## P21/c Hf0.5Zr0.5O2 with 6.25% of the cations replaced by Y and 6.25% by P, 0 GPa, Hf14Zr14Y2P2O64 quasirandom supercell, single configuration
r²SCAN+rVV10 results
effective coordination number of yttrium: 6.0
average bond distance of Y to its bonded neighbors: 2.235 Å
effective coordination number of hafnium: 6.4
average bond distance of Hf to its bonded neighbors: 2.114 Å
effective coordination number of zirconium: 6.5
average bond distance of Zr to its bonded neighbors: 2.135 Å